monoclinic CaLaCuTe3(010) surface (P21/m, No. 11), film thickness 8.6 Å | HSE06 | surface energy: 0.53 J/m²
tetragonal BaZnSe2(101) surface (P42/m, No. 84), film thickness 12.8 Å | r²SCAN | computed band gap: 2.48 eV
thortveitite-type Sc2Si2O7, substitutional niobium impurity at the scandium site, on 1 of 6 sublattice sites | PBEsol | substitution energy: 5.03 eV
tetragonal Cu2PSe4 (I-42m, No. 121), substitutional tellurium impurity at the selenium site, on 1 of 20 sublattice sites | BEEF-vdW (remark: doubtful: it includes the strain energy of another functional's geometry) | substitution energy: 0.28 eV
hexagonal Zr5CuSb3 (P63/mcm, No. 193), substitutional gold impurity at the copper site, on 1 of 4 sublattice sites | SevenNet-0 (machine-learned potential) | substitution energy: -0.09 eV
trigonal Sr2TeI2 (P-3m1, No. 164), substitutional chlorine impurity at the tellurium site, on 1 of 7 sublattice sites | LDA (remark: doubtful: it includes the strain energy of another functional's geometry) | substitution energy: -0.08 eV
monoclinic Cr2Rh3Pt4(100) surface (C2/m, No. 12), film thickness 8.1 Å | r²SCAN (remark: not the ground state; doubtful) | magnetic moment: 0.33 μB per atom
tetragonal Ti3Mo2Al(110) surface (P4/mmm, No. 123), film thickness 9.1 Å | SCAN+rVV10 (remark: doubtful: it includes the strain energy of another functional's geometry) | surface energy: 2.45 J/m²
CrSeI (Pmmn), sheet, 1 layer | HSE06 | electron affinity: 5.05 eV
tetragonal HfTaC2(110) surface (P4/nmm, No. 129), film thickness 6.8 Å | PBEsol | computed band gap: 0.00 eV
tetragonal Pd3NiCu2 (P4/mmm, No. 123) | HSE06 | magnetic moment: 0.24 μB per atom
K2NiF4-type Ba2SnO4, substitutional bromine impurity at the oxygen site (next to 1 Sn), on 1 of 20 sublattice sites | r²SCAN+D3(BJ) (remark: doubtful: it includes the strain energy of another functional's geometry) | substitution energy: 3.82 eV
tetragonal AlBN2 (P-4m2, No. 115), neutral aluminum-site vacancy, 32-atom simulation cell | mBJ | computed gap between filled and empty levels: 0.025 eV
orthorhombic BaVO2H (Pmmm, No. 47), substitutional fluorine impurity at the oxygen site, on 1 of 12 sublattice sites | r²SCAN | density of states within about 0.4 eV of the Fermi level: 0.270 states/eV per atom | spin polarisation near the Fermi level: 99.04 % | net spin moment of the cell: 13 μB | largest spin moment on one atom: 1.994 μB
triclinic CaGe2O5 (P-1, No. 2), substitutional carbon impurity at the oxygen site (site 1 of 5), on 1 of 20 sublattice sites | DSH | computed widest gap near the Fermi level: 4.710 eV | computed gap between filled and empty levels: 4.710 eV | net spin moment of the cell: 2 μB | largest spin moment on one atom: 1.149 μB
rhombohedral Ti2Co3Ni (R-3m, No. 166), substitutional zirconium impurity at the titanium site, on 1 of 8 sublattice sites | r²SCAN | spin polarisation near the Fermi level: -27.07 % | net spin moment of the cell: 10.97 μB | largest spin moment on one atom: 1.602 μB